crystal, case, method, shortest bond length of Fe at its most favourable position at the domain wall [Å], Bader charge of Fe at its most stable site at the domain wall [e], magnetic moment of Fe (at its best place at the wall) [μB], shortest bond distance around Fe in the more stable domain [Å], AIM charge of Fe (Bader partitioning) in the domain of lowest energy [e], magnetic moment of Fe (in its preferred domain) [μB]
Fe replacing Ga at the 180° (10-10) DW in wurtzite-phase GaN, "IDB* boundary (zigzag), defect carrying charge 0, sheet density of one defect per 99 Å²", r2SCAN+rVV10, 1.95, 1.53, 3.89, 1.96, 1.54, 3.90